Calculated properties

When gamma-TiAl (space group P4/mmm) is calculated with DFT-PBE, the density is 3.835 g/cm³, the mean distance to the nearest neighbour is 2.824 Å, the lattice constant a is 2.824 Å, the lattice constant c is 4.063 Å and the shortest distance from Al to another atom is 2.824 Å. Experimentally, TiAl (tetragonal P4/mmm) has a = 2.826, c = 4.074 Å (phase in multiphase Dy-doped Ti-Al alloy, XRD Rietveld refinement). Experimentally, TiAl (γ, P4/mmm) has a density of 3.7 g/cm³.